We ran r2SCAN on Be migration by the vacancy mechanism in Al in Fm-3m (on Al's site, paired with a vacancy of Al) and found that its magnetic moment of Be at the transition state is 0 Bohr magnetons, its relaxation volume at the saddle point is -6.6 Å^3 and its shortest Be-Al interatomic distance at the saddle point is 2.43 angstrom.